Simulation summary

We ran GGA-PBE on PbZrBa<sub>2</sub>O<sub>6</sub> in No. 225 and found that its average volume per atom is 15.7 A^3/atom.